r2SCAN with HSE06 band edges predicts that ScIr2 on Ge(111) (remark: this method failed its lab check) has an electron barrier of 0.51 eV and a hole barrier of 0.14 eV.
r2SCAN+rVV10 predicts that tetragonal NbP (103) deposited on CsCl-type ThTe (110) has a work of separation of 2.09 J/m², a shortest distance across of 2.72 Å and a contact potential of 2.38 eV.
r2SCAN+rVV10 gives orthorhombic GeS (001) deposited on tetragonal CsAuCl₃ (112) a work of separation of 0.19 J/m², a shortest distance across of 3.18 Å and an interface dipole of -0.43 eV.
r2SCAN+rVV10 predicts that ferroelectric orthorhombic ZrO₂ (100) deposited on bcc W (100) (remark: an idealized interface; this method failed its lab check) has an inverse interface capacitance with relaxed ions of -0.3 m²/F and an added equivalent oxide thickness with relaxed ions of -0.1 Å.